r2SCAN meta-GGA gives Zr3TaC4 (space group Cmmm) a √⟨u_a²⟩ of Zr at 298 K of 0.049 Å, a root mean square displacement (RMSD) of Zr along the crystallographic b axis at 298 K of 0.049 Å, a Zr c-axis RMS displacement at 298 K of 0.048 Å, a √⟨u_a²⟩ of Ta at 298 K of 0.052 Å, a root mean square displacement (RMSD) of Ta along the crystallographic b axis at 298 K of 0.052 Å and a Ta c-axis RMS displacement at 298 K of 0.055 Å.
r2SCAN meta-GGA predicts that Mo6Co7 mu phase (at 600 K) has a 3rd-order/2nd-order force ratio in percent for thermal displacements with classical statistics of 18, a four-phonon scattering as a percentage of all scattering of heat-carrying phonons of 11 and a coherence contribution to lattice thermal conductivity in percent of 6.